First-principles data

Compound & Case & Functional & Remark & Result \\
\hline
α-cristobalite SiO2(101) with 4.9 single silanols per nm² & surface O atom (bonded to Si, and to Mg of the adsorbate; accepting an H bond from N; level with the adsorbate-free surface's top heavy atom; one of 2 alike) beside reacted bis(N,N'-diisopropylacetamidinato)magnesium (turned into C16H36MgN4 (with H2 from the slab, on O)), coverage 0.61 per nm² & HSE06 ΔSCF on r2SCAN+rVV10 geometries & its lab check passed, but had no case like this; other products may be lower & binding energy E$_{b}$ of the oxygen 1s level with respect to the vacuum level of the surface without adsorbates (calibrated to one measured line) 536.03 eV; O 1s chemical shift referenced to the substrate's own O 1s line -1.92 eV \\
hydroxylated α-Al2O3(0001), with 15.3 bridging OH per nm² & surface O atom (bonded to H and 2 Al, and to Hf of the adsorbate; donating 2 H bonds to O; level with the adsorbate-free surface's top heavy atom; O-Al 1.91 to 2.02 Å, O-adsorbate Hf 2.18 Å) beside the adsorbed product of the step O-H* + HfI4 → O-HfI3* + HI, coverage 0.73 per nm² & PBEsol ΔSCF on r2SCAN+rVV10 geometries & its lab check passed, but had no case like this; the product may have lower forms & binding energy E$_{b}$ of the oxygen 1s level with respect to the vacuum level of the surface without adsorbates (calibrated to one measured line) 536.23 eV; O 1s chemical shift referenced to the substrate's own O 1s line 1.89 eV \\
hydroxylated monoclinic HfO$_{2}$ (-111) facet with 2.3 terminal OH and 2.3 μ-OH groups per nm² & O atom (bonded to C and Si; accepting an H bond from O) of intact adsorbed Si(nPr)(OMe)3, areal coverage of 0.76 per square nanometer & r2SCAN ΔSCF on r2SCAN+rVV10 geometries & its lab check passed, but had no case like this & binding energy E$_{b}$ of the oxygen 1s level with respect to the vacuum level of the surface without adsorbates (calibrated to one measured line) 537.23 eV; O 1s chemical shift referenced to the substrate's own O 1s line 2.03 eV; initial-state O 1s chemical shift referenced to the substrate signal 0.61 eV; final-state contribution to the O 1s core-level shift relative to the substrate peak 1.42 eV \\
amorphous InGaZnO4 with 6.9 OH per nm² & surface O atom (bonded to 2 Ga and Zn, and to In of the adsorbate; 0.5 Å below the adsorbate-free surface's top heavy atom) beside the adsorbed product of the step O-H* + In(acac)3 → O-In(acac)2* + Hacac, coverage 0.86 per nm² & PBEsol ΔSCF on r2SCAN+rVV10 geometries & its lab check passed, but had no case like this; one small patch, and a learned potential made the glass; the surface is metastable, as it has a lower form; the product may have lower forms & binding energy E$_{b}$ of the oxygen 1s level with respect to the vacuum level of the surface without adsorbates (calibrated to one measured line) 535.54 eV; O 1s chemical shift referenced to the substrate's own O 1s line 0.90 eV \\
pristine Mo(110) & O atom (bonded to C, and to 3 Mo of the surface) of intact adsorbed acetone, areal coverage of 0.89 per square nanometer & r2SCAN ΔSCF on r2SCAN+rVV10 geometries & - & O 1s core-level binding energy relative to E$_{F}$ (calibrated against one experimental peak) 531.79 eV \\